1. pristine Ir(111), surface Ir atom (bonded to 9 Ir, and to Ru of the adsorbate; level with the adsorbate-free surface's top heavy atom; one of 3 alike) beside intact adsorbed RuCp2, 0.98 nm⁻² coverage: r2SCAN+rVV10 (remark: partly dissociated, with a bond stretched by over 18%; at best metastable, as a reacted form is lower) minimum Ir–Ir bond length 2.66 Å, upper end of the Ir–Ir bond-length range 2.81 Å, Ir–Ru(ads) bond length 2.55 Å